The ligand transfer O* + CCl4 → O-CCl3* + Cl*, which hands Cl to a top Zn atom (originally bonded to 3 O) on bare (10$\bar{1}$0) surface of wurtzite ZnO (1.34 nm² supercell) was studied in r2SCAN+rVV10, where its interatomic Cl-Zn distance in the activated complex (bond made by the reaction) equals 2.36 Å, its interatomic C-O distance in the activated complex (bond made by the reaction) equals 3.37 Å, its C-Cl separation at the saddle point (bond broken in the reaction) equals 2.72 Å and its ν$_{imag}$ of the transition state (lower bound) equals 113 1/cm.